Simulation summary

trigonal YIn3Sc2Sb6 (space group P3m1) / DFT (r2SCAN) / crystallographic density Dx 6.228 g/cc / average distance from each atom to its closest neighbor 3.013 Å / a 4.270 Å / length of lattice vector c 21.18 Å / average distance from the Sb site to its 6 nearest neighbors 3.032 Å